Calculated properties

When the (11-20) surface of nickeline (NiAs) [P63/mmc] (5.4 Å film) is calculated with r²SCAN (remark: doubtful: it includes the strain energy of another functional's geometry), the surface energy σ is 1.16 J/m².
We ran PET-OMat-S (machine-learned potential) on the (010) ordered Ta0.5Nb0.5P2 surface [Cm] (film thickness 4.9 Å) and found that its surface energy σ is 1.72 J/m².
When the (111) antifluorite Rb2Se surface (film thickness 9.2 Å) is calculated with r2SCAN+rVV10 (remark: doubtful: it includes the strain energy of another functional's geometry), the surface energy σ is 0.21 J/m².
We ran LDA (VWN) on the (001) surface of rock-salt YS [Fm-3m] (11.1 Å film) (remark: doubtful: it includes the strain energy of another functional's geometry) and found that its surface energy σ is 0.89 J/m².
We ran PBEsol on the (11-20) ZrSiC2 surface [P3m1] (film thickness 4.9 Å) and found that its surface energy σ is 1.79 J/m².
We ran optB86b-vdW on the (010) K4HfCS6 surface [Imm2] (film thickness 17.0 Å) (remark: doubtful: it includes the strain energy of another functional's geometry) and found that its surface energy σ is 0.33 J/m².
We ran PBE on the (111) surface of L12 Fe3Pt [Pm-3m] (4.2 Å film) (remark: doubtful: it includes the strain energy of another functional's geometry) and found that its surface energy σ is 1.86 J/m².
When Co (Fm-3m) is measured, the mean surface energy is 1.95 J/m² (solid at melting point). We ran WC on the (001) Co surface [Fm-3m] (film thickness 19.0 Å) (remark: doubtful: it includes the strain energy of another functional's geometry) and found that its surface energy σ is 2.94 J/m².